TASK gives calcium chloride (CaCl$_2$) (R$\bar{3}$m, rhombohedral) a computed band gap of 7.03 eV. Experiment gives CaCl2 (Pnnm) a band gap of 10.5 eV (single crystal, XPS and quantum yield).
rVV10 gives Bi2 Li2 O2 S1 Se1 (P4mm, tetragonal) a single-crystal elastic constant C33 of 84.95 GPa, a single-crystal elastic constant C44 of 22.72 GPa, a Poisson's ratio (Hill) of 0.294, a v$_L$ (polycrystal) of 3.973 km s⁻¹, a shear sound speed (polycrystalline) of 2.145 km s⁻¹ and a Debye characteristic temperature from elastic data of 273.6 K.
r2SCAN+D4 predicts that Li2 Mg1 N2 Zn1 (R3m, rhombohedral) has a computed band gap of 1.94 eV.
DFT (LDA) gives Mo3 Ni1 Ta2 (R$\bar{3}$m, rhombohedral) (remark: doubtful: it includes the strain energy of another functional's geometry) a formation enthalpy of 0.01 eV/atom.